r²SCAN predicts that CaLuC4 (space group I41/amd) has a ΔHf of -0.2 eV per atom.